1. N-doped HfS$_2$ (P3̅m1), 5.56% N_S, 1.7×10²¹ cm⁻³, bulk layered host at its undoped r2SCAN+rVV10 lattice constants, regularly spaced neutral dopants, without spin-orbit effects: TASK on r2SCAN+rVV10 geometries (remark: the same calculation in HSE06 missed its lab check) calculated change in E$_g$ on adding as many holes to the undoped host in jellium 0.064 eV, hole optical effective mass (undoped host, same hole concentration, jellium background) 0.971 m0, unscreened ħω_p (undoped host, same hole concentration in jellium) 1.53 eV
2. hydrogenated a-SiC containing 42 atom % H (Si$_{40}$C$_{44}$H$_{60}$ supercell), reaction Si-C + H2S → Si-SH + H-C of one molecule with one Si-C bond, attack at Si in 4-fold C coordination, breaking a typical 1.9 Å bond to C, which has 2 H and 2 Si nearest neighbors and bond angles of 106°, 108° and 109° with that bond: rev-vdW-DF2 on r2SCAN+rVV10 geometries (remark: not checked against measurements; the glass is a bond-switching model) energy of the molecular precursor state relative to the gas-phase molecule plus the empty glass 0.54 eV
3. amorphous phase of In-Ga-Zn-O with 2:3:1 cation stoichiometry, O atom (bonded to 3 In and 1 Zn; 3.58 Å from the defect) at an O vacancy (charge +2; the missing O was bonded to 4 In; nearest metals In at 2.0 Å, In at 2.3 Å, In at 2.3 Å, In at 2.4 Å and Ga at 3.8 Å): r2SCAN meta-GGA (remark: not checked against measurements; a learned potential made the glass; includes a lasting rearrangement of the glass; without the cell's charged background, about 0.2 eV higher per unit of positive charge; with the core hole its sign may differ) initial-state O 1s core-level binding energy shift relative to the O average in the defect-free film -0.03 eV, O 1s BE shift (initial state only, same atom, defective minus pristine) -0.10 eV
4. a single Ta adatom at a close-packed step of Ir(100): transition-state theory on r2SCAN+rVV10 (remark: this method missed its lab check on barriers; the prefactor is assumed, and may be tenfold off) push-out rate per path for descending the step at 25 °C 3.9e-10 s⁻¹, push-out rate per path for descending the step at 100 °C 9.2e-06 s⁻¹, push-out rate per path for descending the step at 250 °C 0.90 s⁻¹, push-out rate per path for descending the step at 400 °C 520 s⁻¹
5. reaction (CH3)2NNH2* → N(CH3)2* + NH2* on Mo(110) precovered with 1.1 PhMe per nm², lateral cell area: 1.75 nm²: rev-vdW-DF2 (remark: this method missed its lab check on clean surfaces' barriers; the clean surface's cell may differ in width) coverage-induced shift of the transition-state energy from its clean-surface value, both relative to the gas phase 0.22 eV
6. amorphous indium-gallium oxide (3:1 In:Ga), O atom (bonded to 4 In; 2.29 Å from the defect) at an O vacancy holding two H (charge +2; as one H on metal and a hydroxyl; the missing O was bonded to 3 In and 1 Ga; nearest metals In at 2.1 Å, Ga at 2.2 Å, In at 2.2 Å, In at 2.5 Å and In at 3.4 Å): LAK on r2SCAN geometries (remark: such values missed their lab check; a learned potential made the glass; the sign means little, as η is near 1) ¹⁷O quadrupole coupling C_Q (eQV_zz/h) 1.79 MHz
7. cubic Y2O3 in Ia-3, Al on Y's site next to interstitial H, charge +2, spin 1/2, on the Y site with 6 O at a mean 2.28 Å, about C1 symmetry, nucleus: Al with 4 O at 1.80 to 1.82 Å, part of the defect, 3.09 Å from the atom with the most spin: DD-PBE0 on HSE06 geometries net unpaired spin inside the atomic Voronoi polyhedron -0.005 electrons
8. bare Si(111) reconstructed 2×2 with adatoms and rest atoms, N atom (bonded to 2 C, and to Si of the surface) of intact adsorbed pyridine, θ = 0.65 nm⁻²: HSE06 ΔSCF on r2SCAN+rVV10 geometries (remark: the real surface's full reconstruction is left out) E$_B$(N 1s) (adsorbate-free surface E$_{vac}$ = 0, calibrated to one experimental line) 403.44 eV
9. amorphous indium-zinc oxide (2:1 In:Zn), O atom (bonded to 3 In and 1 Zn; 3.75 Å from the defect) at interstitial H (charge -1; as a hydroxyl; nearest metals Zn at 2.2 Å, In at 2.3 Å, In at 2.4 Å, In at 2.6 Å and Zn at 2.7 Å): HSE06 on r2SCAN geometries (remark: such values missed their lab check; a learned potential made the glass; it may ionize in a larger cell; metals trap two of the electrons, and in HSE06 such forms are almost never as stable as charge +1; includes a lasting rearrangement of the glass) ¹⁷O quadrupole coupling C_Q (eQV_zz/h) 2.15 MHz
10. Co_2 on β-Si$_3$N$_4$(0001) bearing 6.0 Si-H and 6.0 NH groups per nm², most stable structure found, including reactions with the surface: HSE06+D3(BJ)//r2SCAN+rVV10 (remark: the same calculation in r2SCAN+rVV10 missed its lab check; it reacts with the surface, and a lower structure may well be missing) island binding energy per atom with respect to well-separated adatoms (> 0 if bound) 0.37 eV, average binding energy per atom of the supported cluster, free-atom reference (positive = bound) 1.51 eV
11. aluminium nitride, Sc–Hf complex ($\mathrm{Sc_{Al}}$–$\mathrm{Hf_{Al}}$), charge -1, spin 1, about Cs symmetry, nucleus: Al with 4 N at 1.84 to 1.89 Å, 3.24 Å from the atom with the most spin, mean of 2 alike: r2SCAN on HSE06 geometries (remark: the isotropic part lacks core polarization) isotropic component of the aluminum-27 hyperfine interaction 16.3 MHz, ²⁷Al anisotropic hyperfine constant b (A∥ = a + 2b) 0.90 MHz
12. amorphous phase of In-Ga-Zn-O with 1:3:6 cation stoichiometry, Zn atom (neighbours O at 1.92, 1.96, 2.05 and 2.13 Å; nearest metal Zn at 2.59 Å; 3.98 Å from the defect) at interstitial H (charge +1; as a hydroxyl; nearest metals Zn at 2.3 Å, Zn at 2.4 Å, Ga at 2.5 Å, Zn at 2.6 Å and Ga at 2.7 Å): HSE06 ΔSCF on r2SCAN geometries (remark: not checked against measurements; a learned potential made the glass; without the cell's charged background, about 0.2 eV higher per unit of positive charge) ΔE$_B$(Zn 2p) with respect to the pristine-film Zn average 0.36 eV
13. amorphous Ga$_2$O$_3$, O atom (neighbours Ga at 1.85 Å (which has 4 O), Ga at 1.88 Å (4 O), Ga at 1.88 Å (2 O); 2.6 Å from the defect) at an O vacancy holding one H (charge 0; as H on metal; the missing O was bonded to 3 Ga; nearest metals Ga at 1.9 Å, Ga at 2.2 Å, Ga at 2.3 Å, Ga at 3.0 Å and Ga at 3.5 Å): r2SCAN meta-GGA (remark: a learned potential made the glass; this form is never the stable one in HSE06) site-projected s spin magnetisation (PAW sphere) 0.009 electrons, p-electron spin moment of the atom within its PAW sphere 0.046 electrons
14. pristine Ta(110), C atom (in C2H5Al; bonded to 3 H and Al) of reacted AlMe3 (split into C2H5Al (on Ta), H (on Ta) and CH3 (on Ta)), θ = 0.81 nm⁻²: PBEsol ΔSCF on r2SCAN+rVV10 geometries (remark: not checked against measurements; other products may be lower; a charge-transfer final state, so the main line may lie higher) vacuum-referenced C 1s BE shift (adsorbate-free substrate's work function added) from the vapor-phase AlMe3 value for C with bonds to 3 H and Al -1.03 eV
15. unfunctionalized GaN(10$\bar{1}$0), ordered monolayer of the carboxylic acid C12H24O2 (R-COOH → RCOO* + H*, R = undecyl, H* on a surface anion): optB88-vdW on rev-vdW-DF2 geometries (remark: not checked against measurements; a small difference, which magnifies errors) reaction energy per additional molecule as coverage goes from 2.43 to 3.04 nm⁻² (negative if favourable) -4.8 eV, reaction energy per additional molecule as coverage goes from 3.04 to 4.06 nm⁻² (negative if favourable) -3.5 eV
16. ZnTe in F-43m, in shear on (111) along [11-2], other stresses relaxed: r2SCAN meta-GGA stored elastic energy under 42% shear deformation 188.7 meV atom⁻¹, stored elastic energy under 45.5% shear deformation 212.6 meV atom⁻¹, stored elastic energy under 49% shear deformation 237.3 meV atom⁻¹, stored elastic energy under 52.5% shear deformation 262.6 meV atom⁻¹, stored elastic energy under 56% shear deformation 287.7 meV atom⁻¹, stored elastic energy under 57.8% shear deformation 299.3 meV atom⁻¹
17. clean (110)-oriented GaAs surface, Ti atom (bonded to 4 Cl, and to As of the surface) of intact adsorbed TiCl4, θ = 0.74 nm⁻²: r2SCAN on r2SCAN+rVV10 geometries Ti Bader charge (ground state) 1.83 e
18. ruthenia in P4$_2$/mnm, C interstitial defect, in equilibrium with CH$_4$ and H$_2$ at 1 bar each, compound phases excluded: r2SCAN meta-GGA (remark: not checked against measurements; run without spin, though r2SCAN would give the crystal moments) log₁₀ solubility of C (C/host atomic ratio) at 100 °C -43.2, log₁₀ solubility of C (C/host atomic ratio) at 400 °C -21.8, log₁₀ solubility of C (C/host atomic ratio) at 800 °C -11.6
19. OsAl in Pm-3m, Ti migration by the vacancy mechanism, on Al's site, paired with a vacancy of Al: r2SCAN meta-GGA (remark: not checked against measurements; in the lowest pair an atom of Os has filled the Al vacancy and left its own site empty) solute–vacancy binding energy (positive = attractive) -0.03 eV
20. 4H-SiC in P63mc, Mg on Si's site next to vanadium (V, which isn't a vacancy) on Si's site, 4H polytype, charge +1, Cs symmetry: RPBE at r2SCAN's lattice mean separation of the defect's magnesium atom from 4 neighbouring carbon atoms 2.112 Å
21. Cl_O in amorphous In-Ga-Zn-O (In:Ga:Zn = 1:3:2), charge +1, as a chloride ion, with Cl bonded to Ga at 2.27 Å, In at 2.60 Å, In at 2.87 Å: r2SCAN meta-GGA (remark: a learned potential made the glass) highest harmonic wavenumber of the defect with the host atoms frozen 336 1/cm, q$_{Bader}$ of that Cl -0.62 e
22. the reactant complex of the gas-phase abstraction Sc(Me-amd)3 + CH3 → Sc(CH3NC(CH2)NCH3)(Me-amd)2 + CH4, doublet; Me-amd: N,N'-dimethylacetamidinate: PBE0-D3(BJ)//ωB97X-D3(BJ) (remark: not checked against measurements) 298 K enthalpy referenced to the isolated reactants -10.7 kJ/mol
23. a shorted capacitor of polar (Pca21) Hf0.5Zr0.5O2 (001) between CoSi2(110) electrodes, 8 cation planes thick, ordered alloy, fluorite-type CoSi2 strained to fit the film, abrupt single-domain model, polarization counted from cubic fluorite: PBEsol on r2SCAN+rVV10 geometries (remark: the same calculation in HSE06 missed its lab check) n-type SBH (polarization into the interface) 1.71 eV
24. transition state for diffusion of O into the N-terminated ε-TaN(10-11) surface, O areal density 1.2 nm⁻², path endpoints: lowest-energy subsurface sites ≤ 2.15 Å and 2.15–4.3 Å deep: rev-vdW-DF2 (remark: the saddle leads to a state with a displaced host atom) maximum relaxation distance of any host atom 1.86 Å, host-lattice strain energy 2.80 eV